We ran r2SCAN on a freestanding 1.07 nm (111) film of Ni-Al compound NiAl (Pm-3m) (13 atomic layers, Al-terminated on both sides, ordered Cl adlayer of 7.1 atoms/nm² on the top surface) and found that its vertical distance of chlorine above the slab's uppermost atom is 2.08 Å and its closest contact distance from adsorbed chlorine to any aluminum atom is 2.08 Å.

When a freestanding 1.06 nm (110) film of Ir-Al compound IrAl (Pm-3m) (5 atomic planes, ordered array of 7.9 Cl adatoms per nm² on the upper surface) is calculated with r2SCAN, the vertical distance of chlorine above the slab's uppermost atom is 1.78 Å, the closest contact distance from adsorbed chlorine to any aluminum atom is 2.48 Å, the closest contact distance from adsorbed chlorine to any iridium atom is 2.49 Å and the shortest distance from adsorbed Cl to Cl is 2.99 Å.

When a freestanding 0.76 nm (110) film of Cu (Fm-3m) (6 atomic planes, ordered array of 5.5 Cl adatoms per nm² on the upper surface) is calculated with r2SCAN, the vertical distance of chlorine above the slab's uppermost atom is 1.83 Å and the closest contact distance from adsorbed chlorine to any copper atom is 2.22 Å.